First-principles data

Task: estimate the DFT (r2SCAN) result for Al2 Au1 Zr2 [C2/m].
Answer: electronic density of states near the Fermi level (within about 0.4 eV) 0.568 states/eV per atom